First-principles data

methylated amorphous SiO2 (a model of SiOCH), with 2.8 Si-CH3 and 1.4 OH per nm², reaction RuCpEt(CO)2 → Ru(C5H5)Et(CO)* + CO (RuCpEt(CO)2 = dicarbonyl(cyclopentadienyl)(ethyl)ruthenium) at a full inhibitor layer of acetic acid (bound by AcOH + OH* → C2H3O2* + H2O; 0.7 per nm²), 1.45 nm² cell, gas at 10 Pa; transition-state theory on r2SCAN+rVV10 (remark: not checked against measurements; from a constrained structure, not a true saddle; one patch of a glass that a learned potential made; the slab may have a lower form; with estimated vibrations); log10(net TOF / s⁻¹) at 150 °C, without competing reactions: -21.8; log10(net TOF / s⁻¹) at 250 °C, without competing reactions: -18.0; log10(net TOF / s⁻¹) at 350 °C, without competing reactions: -15.3